DFT results

[ωB97X-D3(BJ)] gas-phase silylation Pt(CH3)3Cp + SiH4 → Pt(SiH3)(CH3)2Cp + CH4: internuclear separation of the reacting Pt–C bond in the first reactant = 2.05 Å, Pt–C Mayer bond order in the first reactant (reacting bond) = 0.94, Pt Hirshfeld charge (first reactant) = 0.49 e, internuclear distance of the reacting H–Si bond in the second reactant = 1.48 Å, BO_Mayer(H–Si) of the reacting bond in reactant 2 = 0.96
[ωB97X-D3(BJ)] the transition state of the gas-phase insertion Pt(MeCp)(CH3)3 + GeH2 → Pt(GeH2CH3)(MeCp)(CH3)2, singlet path: Pt···C separation in the bond undergoing cleavage = 2.37 Å, Mayer bond order for the Pt-C bond being cleaved = 0.37, Pt-Ge distance (forming bond) = 2.36 Å, Mayer bond order of the forming Pt-Ge bond = 0.77, Ge-C distance (forming bond) = 2.19 Å, Mayer bond order of the forming Ge-C bond = 0.66